At the r²SCAN+rVV10 level, a (001)-oriented ferroelectric PbZr0.5Ti0.5O3 film (P4mm) sandwiched between short-circuited TiN(001) electrodes (16 cation planes thick, ending in (Zr,Ti)O2 below and PbO above, ordered alloy, rock-salt TiN strained to fit the film, abrupt single-domain model, polarized toward the top interface, planes counted from the interface that the polarization points away from) (remark: not checked against measurements; the electrode is strained by up to 5.5%) shows an electronic density of states D(EF) in cation layer 7 of 1.2e-06 per eV per cation, an electronic density of states D(EF) in cation layer 8 of 1.4e-05 per eV per cation, an electronic density of states D(EF) in cation layer 9 of 6.5e-06 per eV per cation, an electronic density of states D(EF) in cation layer 10 of 0.00011 per eV per cation, an electronic density of states D(EF) in cation layer 11 of 0.00012 per eV per cation and an electronic density of states D(EF) in cation layer 12 of 0.0013 per eV per cation. According to r²SCAN+rVV10, a shorted capacitor of wurtzite Al0.67Sc0.33N (0001) between Rh(111) electrodes (8 cation planes thick, ordered alloy with zigzag chains of the rarer cation, fcc Rh strained to fit the film, abrupt single-domain model, polarized from bottom to top, with one N moved from the film's outermost layer into the electrode at the bottom interface, one per 83 Å², neutral cell, planes counted from the interface that the polarization points away from) (remark: not checked against measurements) has an electronic density of states D(EF) in cation layer 7 of 0.011 per eV per cation and an electronic density of states D(EF) in cation layer 8 of 0.034 per eV per cation. According to r²SCAN+rVV10, (0001)-oriented WZ GaN between two shorted SrVO3(001) electrodes terminated by SrO planes (8 cation planes thick, cubic perovskite SrVO3 strained to fit the film, abrupt single-domain model, planes counted from the interface that the polarization points away from) (remark: not checked against measurements; an electrode reconstructed) has an electronic density of states D(EF) in cation layer 7 of 0.043 per eV per cation and an electronic density of states D(EF) in cation layer 8 of 0.31 per eV per cation. According to r²SCAN+rVV10, a shorted capacitor of tetragonal (P4mm) PbTiO3 (001) on SrO-ended SrRuO3(001) and under Ir(001) (17 cation planes thick, ending in TiO2, cubic perovskite SrRuO3 and fcc Ir strained to fit the film, abrupt single-domain model, polarized away from the top interface, planes counted from the interface that the polarization points away from) (remark: not checked against measurements) has an electronic density of states D(EF) in cation layer 7 of 0.00012 per eV per cation, an electronic density of states D(EF) in cation layer 8 of 0.00011 per eV per cation, an electronic density of states D(EF) in cation layer 9 of 0.0054 per eV per cation, an electronic density of states D(EF) in cation layer 10 of 0.00076 per eV per cation, an electronic density of states D(EF) in cation layer 11 of 0.074 per eV per cation and an electronic density of states D(EF) in cation layer 12 of 0.0026 per eV per cation. According to r²SCAN+rVV10, a shorted capacitor of tetragonal (P4mm) PbZr0.5Ti0.5O3 (001) between Ru(0001) electrodes (11 cation planes thick, ending in PbO, ordered alloy, hcp Ru strained to fit the film, single domain, planes counted from the interface that the polarization points away from) (remark: not checked against measurements; an interface reacted) has an electronic density of states D(EF) in cation layer 7 of 0.00019 per eV per cation, an electronic density of states D(EF) in cation layer 8 of 0.00079 per eV per cation, an electronic density of states D(EF) in cation layer 9 of 0.0045 per eV per cation, an electronic density of states D(EF) in cation layer 10 of 0.023 per eV per cation and an electronic density of states D(EF) in cation layer 11 of 0.23 per eV per cation. At the r²SCAN+rVV10 level, the VN/Ga0.67Sc0.33N/VN stack in short circuit ((0001)-oriented wurtzite film, V-terminated (111) electrodes) (8 cation planes, zigzag-chain alloy, strained NaCl-structure VN electrodes, single domain, cation planes numbered from the interface behind the polarization) (remark: not checked against measurements; an interface reacted) shows an electronic density of states D(EF) in cation layer 7 of 0.099 per eV per cation and an electronic density of states D(EF) in cation layer 8 of 0.22 per eV per cation. According to r²SCAN+rVV10, an orthorhombic (Pca2_1) Hf0.5Zr0.5O2(001) ferroelectric capacitor with N-terminated TiN(111) electrodes at zero bias (8 cation planes thick, ordered alloy, rock-salt TiN strained to fit the film, abrupt single-domain model, polarization counted from cubic fluorite, with 1 O added for each outermost cation at its top interface, polarized toward the top interface, planes counted from the interface that the polarization points away from) (remark: not checked against measurements; an electrode reconstructed) has an electronic density of states D(EF) in cation layer 7 of 4.1e-05 per eV per cation and an electronic density of states D(EF) in cation layer 8 of 0.00045 per eV per cation. According to r²SCAN+rVV10, ferroelectric t-KNbO3(001) (P4mm) between (001)-oriented platinum plates with no voltage across them (16-cation-plane film, NbO2-terminated at the bottom and KO-terminated at the top, Pt (fcc) strained to the film in-plane lattice, sharp interfaces, single domain, polarization up toward the top electrode, plane numbering starting at the interface the polarization points away from) (remark: not checked against measurements) has an electronic density of states D(EF) in cation layer 7 of 8.6e-05 per eV per cation, an electronic density of states D(EF) in cation layer 8 of 1.1e-06 per eV per cation, an electronic density of states D(EF) in cation layer 9 of 5.8e-05 per eV per cation, an electronic density of states D(EF) in cation layer 10 of 1.1e-06 per eV per cation, an electronic density of states D(EF) in cation layer 11 of 0.00038 per eV per cation and an electronic density of states D(EF) in cation layer 12 of 7.9e-06 per eV per cation.